Compound, System, Functional, Remark, ¹⁷O NMR quadrupolar coupling parameter C_Q [MHz]
"InGaZnO4 (amorphous, quench rate = 270 K/ps)", "O atom (bonded to 3 Ga; to 3 Ga and 1 Zn without the defect; 3.64 Å from the defect) at an O vacancy holding two H (charge 0; as two H on metals; the missing O was bonded to 2 Ga and 1 Zn; nearest metals Zn at 1.8 Å, Ga at 2.0 Å, Ga at 2.2 Å, In at 3.6 Å and Zn at 3.7 Å)", HSE06 on r2SCAN geometries, such values missed their lab check; a learned potential made the glass; includes a lasting rearrangement of the glass, -5.10